{"formula": "bixbyite diindium trioxide", "case": "In-site P, C2-symmetric In site, charge +2, no free-carrier scattering, 1e20 defects/cm³", "xc": "r2SCAN + T-matrix and Boltzmann transport", "remark": "this method missed its lab check on dopants that give free carriers", "mean phonon-defect scattering rate from the mass change alone (0.5 THz) [ns⁻¹]": 0.0082, "mean phonon-defect scattering rate from the mass change alone (1 THz) [ns⁻¹]": 0.12, "mean phonon-defect scattering rate from the mass change alone (1.5 THz) [ns⁻¹]": 0.58, "mean phonon-defect scattering rate from the mass change alone (2 THz) [ns⁻¹]": 1.8, "mean phonon-defect scattering rate from the mass change alone (3 THz) [ns⁻¹]": 8.5, "mean phonon-defect scattering rate from the mass change alone (4 THz) [ns⁻¹]": 31}